First-principles data

At the DFT-r2SCAN level, an O vacancy with added 2 H near the interface of amorphous SiO2 on amorphous InGaZnO4 (0.8 Å into the amorphous InGaZnO4 from interface 1) (remark: one site in one model; a lower structure may be missing; the passivant doesn't stay bonded at the defect; includes a wider rearrangement of the stack; an unsure charge correction; its depth differs with its charge; not checked against measurements) shows a reaction energy for defect passivation using H2 molecules as source or sink of atoms, Fermi level at the middle of the amorphous InGaZnO4 band gap (exothermic negative) of -3.45 eV. According to DFT-HSE06, a Si dangling bond (backed by three O) with added H near the interface of nitrided SiO2 on Si(110) (within non-crystalline SiO2, 6.1 Å from interface no. 1) (remark: one site in one model; a lower structure may be missing; this method missed its lab check) has a passivation energy relative to H2 molecules (negative if exothermic) with the Fermi level at Si midgap of -1.94 eV.